DFT results

According to r2SCAN, against HSE06's band edges, Fe_i in wurtzite GaN [P6_3mc] has a donor energy level below the bottom of the conduction band of 0.25 eV and a deepest defect transition level, from the nearer of the VBM and CBM of 1.45 eV.

At the r2SCAN+rVV10, against HSE06's band edges level, C_i in MgCdGe2As4 [I-4] shows a donor energy level below the bottom of the conduction band of 0.54 eV, an acceptor level position above E_v of 0.67 eV and a deepest defect transition level, from the nearer of the VBM and CBM of 0.54 eV.

According to r2SCAN, against HSE06's band edges, interstitial H in Ba3Si2As4 [C2/c] has a donor energy level below the bottom of the conduction band of 0.52 eV, a deepest defect transition level, from the nearer of the VBM and CBM of 0.52 eV, an acceptor level position above E_v of 0.83 eV and an E_f(H_i⁺, E_F = E_VBM) of 0.43 eV.

At the r2SCAN, against HSE06's band edges level, P_i in Sr4HfO6 [R-3c] shows a donor energy level below the bottom of the conduction band of 2.00 eV, an acceptor level position above E_v of 3.36 eV and a deepest defect transition level, from the nearer of the VBM and CBM of 2.50 eV.

At the r2SCAN, against HSE06's band edges level, Al_i in Cu2CdGeTe2S2 [C2] shows a donor energy level below the bottom of the conduction band of 0.08 eV, an acceptor level position above E_v of 0.96 eV and a deepest defect transition level, from the nearer of the VBM and CBM of 0.08 eV.

According to a hydrogen-like model (on r2SCAN's band mass), Ag_i in CoSbS [P2_13] (remark: a hydrogen-like estimate) has a donor energy level below the bottom of the conduction band of 0.06 eV.

At the a hydrogen-like model (on r2SCAN+rVV10's band mass) level, interstitial C in Bi4As2S3 [P-3m1] (remark: a hydrogen-like estimate) shows a donor energy level below the bottom of the conduction band of 0.00 eV and a deepest defect transition level, from the nearer of the VBM and CBM of 0.02 eV.

According to r2SCAN, against HSE06's band edges, Sb_Al in Ga3AlN4 [Cm] has a donor energy level below the bottom of the conduction band of 0.79 eV and a deepest defect transition level, from the nearer of the VBM and CBM of 1.19 eV.

According to r2SCAN, against HSE06's band edges, Cr_Ga in HgGa4P4Se [R3m] has a donor energy level below the bottom of the conduction band of 1.45 eV, an acceptor level position above E_v of 0.82 eV and a deepest defect transition level, from the nearer of the VBM and CBM of 0.81 eV.

According to r2SCAN, against HSE06's band edges, H_i in Ca2Hf3O8 [C2/m] has a donor energy level below the bottom of the conduction band of 1.57 eV, an acceptor level position above E_v of 4.25 eV, a deepest defect transition level, from the nearer of the VBM and CBM of 1.57 eV and a defect formation energy of the +1 hydrogen interstitial at the valence band edge with respect to gaseous H2 of -2.48 eV.

At the r2SCAN, against HSE06's band edges level, interstitial S in Sr12Al14O33 [I-4] shows a donor energy level below the bottom of the conduction band of 1.99 eV, an acceptor level position above E_v of 1.46 eV and a deepest defect transition level, from the nearer of the VBM and CBM of 1.38 eV.

At the r2SCAN, against HSE06's band edges level, Bi_Zr in antiferroelectric PbZrO3 shows a donor energy level below the bottom of the conduction band of 2.44 eV, an acceptor level position above E_v of 1.42 eV and a deepest defect transition level, from the nearer of the VBM and CBM of 1.42 eV.